Simulation summary

crystal	space group	method	∂E$_{g}$/∂p [meV/GPa]	calculated V(dE_g/dV) [eV]	calculated derivative of the smallest direct gap with respect to ln V [eV]	bulk modulus B [GPa]
KSbSeS	P$\bar{1}$	r²SCAN+rVV10	-95.4	1.74	1.89	18.3